First-principles data

When In3GaV4O16 [C2] is calculated with DFT-PBEsol, the m_h* (harmonic average over directions) is 1.176 m0 and the InVO4–GaVO4 mixing energy (P2/c endmembers as reference) is 10.36 meV atom⁻¹.
When monoclinic HfSiGe5C7 [Cm, no. 8] is calculated with DFT-r2SCAN, the m_h* (harmonic average over directions) is 0.685 m0 and the HfSi6C7–HfGe6C7 mixing energy (Imm2 endmembers as reference) is 6.059 meV atom⁻¹.
When orthorhombic BaSrCdAs2 [Cmc21, no. 36] is calculated with DFT-PBEsol, the m_h* (harmonic average over directions) is 0.233 m0, the modulus of rigidity (Hill average) is 25.36 GPa, the VRH-averaged elastic modulus E is 63.22 GPa, the ν (Hill average) is 0.247 and the polycrystalline longitudinal sound velocity is 3.703 km s⁻¹.
When trigonal SrPb5Te6 [P-31m, no. 162] is calculated with mBJ, the m_h* (harmonic average over directions) is 0.276 m0.